Calculated properties

According to BEEF-vdW, Fe₉Al₃O₂ in P3̄m1, no. 164 (remark: doubtful: it includes the strain energy of another functional's geometry) has a heat of formation of -0.22 eV atom⁻¹.